Simulation summary

| compound | space group | case | method | ionization potential [eV] |
|---|---|---|---|---|
| Ga2AlTe3 | C2/m | (20-1) surface | r²SCAN+rVV10 | 5.21 |